Computed values

When Mg on B's site next to a vacancy of N in h-BN (P63/mmc) (at the measured lattice, charge -1, spin 1/2, about Cs symmetry, nucleus: B with 2 N at 1.46 to 1.55 Å, with the most spin, mean of 2 alike) is calculated with r2SCAN on HSE06 geometries (remark: in a test radical the isotropic part was over 25% off the all-electron value), the isotropic ¹¹B hyperfine coupling constant is 34.4 MHz and the dipolar hyperfine coupling T of ¹¹B (A∥ = a_iso + 2T) is 18.1 MHz.